Task: estimate the r2SCAN result for Ti5Mn24 (I-43m).
Answer: largest spin moment within a sphere 3.42 μB, mean spin splitting in the top 1 eV of filled states 0.035 eV, mean spin splitting in the bottom 1 eV of empty states 0.027 eV and largest spin polarisation of a current 19 %

Task: estimate the r2SCAN+U result for Yb$_{2}$VF$_{8}$ (No. 2).
Answer: largest spin moment within a sphere 1.57 μB

Task: estimate the r2SCAN result for MnCo$_{3}$Ga$_{2}$ (No. 164).
Answer: largest spin moment within a sphere 3.15 μB

Q: What does r2SCAN give for MoAuAl$_{2}$ (No. 123)?
A: The largest spin moment within a sphere is 0.63 μB.

Q: What does r2SCAN give for GdAmV$_{2}$O$_{8}$ (No. 119)?
A: The largest spin moment within a sphere is 6.88 μB.

Task: estimate the r2SCAN result for CaMn$_{2}$Si$_{2}$ (No. 139).
Answer: largest spin moment within a sphere 3.47 μB

Task: estimate the r2SCAN result for Ti$_{2}$VPt (No. 40).
Answer: largest spin moment within a sphere 1.05 μB

Q: What does r2SCAN+U give for Sr$_{2}$YGaCr$_{2}$O$_{7}$ (No. 46)?
A: The largest spin moment within a sphere is 2.75 μB, the mean spin splitting in the top 1 eV of filled states is 0.009 eV, the mean spin splitting in the bottom 1 eV of empty states is 0.004 eV and the best other order less best altermagnet is -0.7 meV per magnetic atom.

Q: What does r2SCAN give for ScFeC2 (P4/nmm)?
A: The largest spin moment within a sphere is 2.14 μB.

Q: What does r2SCAN give for FeZr$_{6}$N$_{4}$ (No. 63)?
A: The largest spin moment within a sphere is 1.70 μB.

Task: estimate the r2SCAN result for Ag6RuF12 (R-3).
Answer: largest spin moment within a sphere 1.34 μB

Q: What does r2SCAN give for La2FeAuC (P4/mmm)?
A: The largest spin moment within a sphere is 2.11 μB.

Q: What does r2SCAN+U give for LiGa4VO8 (C2/m)?
A: The largest spin moment within a sphere is 1.54 μB.

Task: estimate the r2SCAN+U result for Mg2CoWO6 (P21/c).
Answer: largest spin moment within a sphere 2.56 μB and best other order less best altermagnet -4.8 meV per magnetic atom

Task: estimate the r2SCAN+rVV10 result for CsNaRuBr$_{6}$ (No. 5).
Answer: largest spin moment within a sphere 1.39 μB

Q: What does r2SCAN give for KPdF$_{3}$ (No. 221)?
A: The largest spin moment within a sphere is 1.21 μB.